| crystal | system | theory | remark | reaction energy, ΔE [eV] |
|---|---|---|---|---|
| regular Al-O bond near the interface of an amorphous Al2O3 film on SnO(001) | 0.4 Å into the amorphous Al2O3 from interface 1, total charge 0, reaction: Al-O + HF → Al-F + H-O | HISS | one path at one site in one model; the bonds that change differ from those named; an end point may not be fully relaxed; may include a change elsewhere in the stack; the path dips below its start; not checked against measurements | -1.01 |
| normal Si–Si bond in the vicinity of the Si0.5Ge0.5(001)/SiO2 interface (Si0.5Ge0.5 at the in-plane lattice constant of Si) | 1.6 Å into the Si0.5Ge0.5 from interface 1, total charge 0, reaction: Si-Si + HCl → Si-Cl + H-Si | r2SCAN+rVV10 | one path at one site in one model; not checked against measurements | 0.50 |
| V_O near the GeO2/Ge(001) interface | 0.6 Å into the amorphous GeO2 from interface 1, total charge 0, reaction: among the atoms of Ge-Ge + HCl, a step that breaks Ge-Ge and O-H and forms Ge-Cl, Ge-O, Ge-H and Ge-O | r²SCAN | one path at one site in one model; may include a change elsewhere in the stack; not checked against measurements | -1.71 |
| Si dangling bond back-bonded to two N and one O near the Si2N2O/Si(001) interface | 3.4 Å into the amorphous Si2N2O from interface 2, total charge 0, reaction: Si• + HF → Si-F + H | HSE | one path at one site in one model; the released atom ends up bonded, not free; an end point may not be fully relaxed; the path dips below its start; the reactants have a lower arrangement; not checked against measurements | -1.09 |
| V_O near the a-La2O3/a-SiO2 interface | 2.4 Å into the amorphous La2O3 from interface 1, total charge 0, reaction: the O vacancy + H2 → 2 H on its cations | r²SCAN | one path at one site in one model; the start was held apart, and is no minimum; a lower spin state wasn't relaxed; not checked against measurements | -1.66 |
| Ge DB backed by three Ge atoms near the Ge(001)/HfO2 interface | 0.7 Å into the Ge from interface 2, the lower (001) face of Ge against HfO2, total charge 0, reaction: Ge-H + HF → Ge-F + H2 | r²SCAN | one path at one site in one model; an end point may not be fully relaxed; the path dips below its start; not checked against measurements | 0.24 |
| oxygen vacancy near the interface between a HfO2/SiO2 stack and Si0.75Ge0.25(001) strained to the silicon lattice | 2.6 Å into the amorphous SiO2 from interface 1, the upper (001) face of Si0.75Ge0.25 against SiO2, total charge 0, reaction: among the atoms of Si-Si + H2O, a step that breaks Si-H and O-H and forms Si-H and O-H | HISS | one path at one site in one model; not checked against measurements | -0.01 |